First-principles data

| compound | system | theory | remark | shortest edge of the pseudocubic cell [Å] | middle edge of the pseudocubic cell [Å] | longest edge of the pseudocubic cell [Å] |
|---|---|---|---|---|---|---|
| monoclinic (P21/c) ZrO2 with La on 6.25% of the cation sites and compensating vacancies on 1.56% of the O sites | clamped to the polar phase's (001) plane at -3% biaxial strain, in its own lowest orientation, one quasi-random Zr30La2O63 cell | LDA | not checked against measurements | 4.890 | 5.082 | 5.364 |
| tetragonal ZrO2:In,Ta (P42/nmc, 12.5% In and 12.5% Ta relative to all cations) | no applied stress, one SQS realization with cell contents Zr24In4Ta4O64 | PBEsol | not checked against measurements | 5.070 | 5.080 | 5.230 |
| Gd-doped polar orthorhombic ZrO2 (Pca2₁) with Gd on 6.25% of cation sites and charge-compensating vacancies on 1.56% of O sites | polar-phase (001) in-plane lattice, ε_∥ = +2%, this phase in its lowest-energy epitaxial orientation, single quasirandom Zr30Gd2O63 supercell | r2SCAN+rVV10 | not checked against measurements | 5.028 | 5.190 | 5.382 |
| Bi-substituted m-phase Hf0.5Zr0.5O2 (P21/c) with a Bi cation fraction of 18.8% and a compensating O-vacancy fraction of 4.69% | no applied stress, one SQS realization with cell contents Hf13Zr13Bi6O61 | r2SCAN+rVV10 | not checked against measurements | 5.202 | 5.231 | 5.408 |
| tetragonal (P42/nmc) HfO2 with Si on 6.25% of the cation sites | clamped to the polar phase's (111) plane at -1% biaxial strain, in its own lowest orientation, one quasi-random Hf30Si2O64 cell | r2SCAN+rVV10 | not checked against measurements; the tetragonal cell is distorted, and is tetragonal only on average | 5.037 | 5.071 | 5.201 |
| ZrO2 in the tetragonal P42/nmc phase with 12.5% germanium substitution on the cation sublattice | no applied stress, one SQS realization with cell contents Zr28Ge4O64 | PBEsol | not checked against measurements; the tetragonal cell is distorted, and is tetragonal only on average | 5.030 | 5.049 | 5.218 |
| antipolar orthorhombic (Pbca) Hf0.5Zr0.5O2 with Si on 3.12% of the cation sites | stress-free, one quasi-random Zr16Hf15SiO64 cell | r2SCAN+rVV10 | not checked against measurements | 5.002 | 5.065 | 5.223 |
| ZrO2:Ce (12.5 cat%) in the monoclinic P21/c phase | no applied stress, one SQS realization with cell contents Zr28Ce4O64 | HSE06 | not checked against measurements | 5.208 | 5.219 | 5.384 |